DFT results

Crystal; Case; Theory; Remark; Result
TiI4* → TiI3* + I* on Si/Ti-terminated Ti5Si3(0001); -; harmonic transition-state theory on optB88-vdW//rev-vdW-DF2; "the same calculation in rev-vdW-DF2 missed its lab check on barriers; the program warned about an electronic state; it probably has a faster way to split; no saddle, as the path falls straight to the products; further bonds break past the saddle"; "log₁₀ of the forward rate constant k_f (s⁻¹) at 200 °C 13.0; log₁₀ of the forward rate constant k_f (s⁻¹) at 300 °C 12.9; log₁₀ of the forward rate constant k_f (s⁻¹) at 400 °C 12.8; base-10 logarithm of the per-site reverse rate constant in s⁻¹ at 300 °C and unit coverages -6.0"
SiF2I2* → SiF2I* + I* on the Ni/Si-terminated NiSi(010) surface (lattice parameters b < a < c); -; harmonic transition-state theory on optB88-vdW//rev-vdW-DF2; the same calculation in rev-vdW-DF2 missed its lab check on barriers; "log₁₀ of the forward rate constant k_f (s⁻¹) at 200 °C 11.5; log₁₀ of the forward rate constant k_f (s⁻¹) at 300 °C 11.6; log₁₀ of the forward rate constant k_f (s⁻¹) at 400 °C 11.8; base-10 logarithm of the per-site reverse rate constant in s⁻¹ at 300 °C and unit coverages -0.8; log10 of the reactive sticking coefficient at 300 °C -0.2"
dissociation of adsorbed C2H2 into adsorbed CHC and H on Si/Ti-terminated C54 TiSi2(131) (a < b < c setting); -; harmonic transition-state theory on rev-vdW-DF2; this method missed its lab check on barriers; "log₁₀ of the forward rate constant k_f (s⁻¹) at 200 °C 1.3; log₁₀ of the forward rate constant k_f (s⁻¹) at 300 °C 3.4; log₁₀ of the forward rate constant k_f (s⁻¹) at 400 °C 5.0; base-10 logarithm of the per-site reverse rate constant in s⁻¹ at 300 °C and unit coverages 6.7; log10 of the reactive sticking coefficient at 300 °C 0.0"
reaction Ru(C2H5)Cp(CO)2* + O* → Ru(C2H5)(CO)2* + cyclo[CH(O)CHCHCHCH]* on Ru(0001) precovered with 5.0 O per nm²; slab area 1.59 × 10⁻¹⁴ cm² per cell; harmonic transition-state theory on rev-vdW-DF2; "this method missed its lab check on clean surfaces' barriers; the barrier may be too high, as the path starts above the reactants' lowest state; only an estimate, as no saddle converged; may be too fast, as any rise to the separated fragments isn't counted"; "log10 of the forward reaction rate per site in s⁻¹ at unit coverages and 200 °C -7.0; log10 of the forward reaction rate per site in s⁻¹ at unit coverages and 300 °C -3.3; log10 of the forward reaction rate per site in s⁻¹ at unit coverages and 400 °C -0.7"